Task: estimate the r2SCAN on r2SCAN+rVV10 geometries result for a surface O atom (bonded to 3 Hf, and to Al of the adsorbate; 3.1 Å below the adsorbate-free surface's top heavy atom) beside intact adsorbed AlMe2Cl on amorphous HfO2 with a surface fluorine density of 6.7 nm⁻² (0.84 nm⁻² coverage) (remark: one small patch, and a learned potential made the glass; the surface is metastable, as it has a lower form).
Answer: Bader effective charge of oxygen in the ground state -1.48 e and Bader charge on O in the core-hole state, including the charge of the hole -0.90 e